DFT results

amorphous SiO2 bearing 4.1 OH groups per square nanometer, Hf atom (in H2HfO2; bonded to 2 O, and to 3 O of the surface) of the adsorbed product of the step O-H* + O-Hf(OH)3* → (O)2Hf(OH)2* + H2O (earlier: HfCl4 binds at O-H and loses Cl as HCl, then H2O replaces the grafted group's Cl with OH, releasing HCl (three times)), surface coverage 0.69 nm⁻² by r²SCAN on r²SCAN+rVV10 geometries (remark: one small patch, and a learned potential made the glass; the surface is metastable, as it has a lower form; the product may have lower forms) → Bader charge of Hf (ground state) 2.65 e, Bader charge of Hf (with the core hole, counting its charge) 2.85 e, adsorbate's gain of Bader electrons with the core hole (which overstates the charge transfer) 0.46
In-Ga-Zn oxide (amorphous, 5:1:3 metal atomic ratio), O atom (neighbours In at 2.16 Å (which has 4 O), In at 2.17 Å (5 O), In at 2.23 Å (6 O), In at 2.23 Å (6 O); 3.74 Å from the defect) at an O vacancy (charge +1; the missing O was bonded to 4 In; nearest metals In at 2.0 Å, In at 2.3 Å, In at 2.4 Å, In at 2.6 Å and In at 3.7 Å) by r²SCAN (remark: not checked against measurements; a learned potential made the glass; it may ionize in a larger cell; this form is never the stable one in HSE06) → isotropic ¹⁷O hyperfine coupling -33.8 MHz, principal ¹⁷O hyperfine value (smallest in size) -25.4 MHz, principal ¹⁷O hyperfine value (middle in size) -25.7 MHz, principal ¹⁷O hyperfine value (largest in size) -50.3 MHz
wurtzite BeO (P63mc), B on Be's site next to interstitial H, charge -2, C1 symmetry, local vibrational mode: the highest of 3, mainly a stretch of B-H by r²SCAN → anharmonic fundamental wavenumber (along this mode alone) 2944 cm-1, anharmonic first-overtone wavenumber 5814 cm-1, anharmonic fundamental wavenumber (with D in place of H) 2178 cm-1, anharmonic H/D wavenumber ratio 1.352, anharmonic change of the wavenumber (from the harmonic one) -2.4 %
Si(100)-(2×1):H (one H on each dimer atom) after adsorbing 5.1 HCl per nm², removal of one surface atom as SiCl4(g), simulation cell with a 1.18 nm² cross-section parallel to the surface by rev-vdW-DF2//r²SCAN+rVV10 (remark: not checked against measurements; a rebuilt layer, which a real surface needn't reach; an upper bound) → removal energy (at the easiest site found, with any ligands taken from the surface) 2.34 eV
a-InGaZnO4 (low density, 5.53 g/cc), In atom (bonded to 4 O at 2.01 to 2.14 Å), sample 7, generated by quenching, no defect introduced by HSE06 on r²SCAN geometries (remark: such values missed their lab check, which had only other elements; a learned potential made the glass) → quadrupole coupling C_Q of ¹¹⁵In 343 MHz
solid Fe(C5H4Me)2, molecular crystal, sp. gr. P21/c, Z(primitive) = 4 by rev-vdW-DF2 → density 1.515 g/cm³, lattice constant along the unique axis 7.394 Å
clean (100) surface of tungsten, one impact of a neutral 15 eV He atom, incident along the normal, on a line that passes 1.46 Å from W at the top and 1.59 Å from W at the top, slab at 0 K by r²SCAN (remark: not checked against measurements; one trajectory, not a mean; too near zero to tell its sign) → lasting energy change (of the relaxed slab and whatever left it, at rest, over the untouched slab and the free projectile) 0.00 eV
gaseous Ru(NH2)3, name: triamidoruthenium by PBE0-D3(BJ)//ωB97X-D3(BJ) (remark: not checked against measurements) → vertical ionization energy 7.76 eV, vertical electron affinity 0.48 eV, adiabatic electron affinity 0.57 eV, anion vertical detachment energy 0.50 eV